aluminum sulfide (R-3), Ge_Al defect (site 2 of 3), 1-in-16 replacement by r²SCAN -> substitution energy 3.30 eV
Ti2NbPd8 (C2/m) by GGA-PBEsol -> lowest optical phonon at the zone centre (negative if imaginary) 91.06 cm⁻¹
Ti8C4N (R-3m) by GGA-PBEsol -> density of states within about 0.4 eV of the Fermi level 0.453 states/eV per atom
AgBrCl (Cm), two-dimensional structure, layer count 3 by r2SCAN+D3(BJ) -> calculated band gap 0.00 eV